{"formula": "rutile cell of 8 TiO2 formula units in which tin replaces 1 of the titanium atoms", "case": "fully optimized at 0 GPa", "xc": "DFT-LDA", "remark": "not checked against measurements", "energy relative to 0.875 rutile TiO2 + 0.125 rutile SnO2 [meV per formula unit]": 43.6}
{"formula": "rutile (001) TiO2/SnO2 SL", "case": "7:1 cation layers per repeat, no external stress", "xc": "HSE06 on r2SCAN+rVV10 geometries", "remark": "not checked against measurements", "energy relative to 0.875 rutile TiO2 + 0.125 rutile SnO2 [meV per formula unit]": 34.3}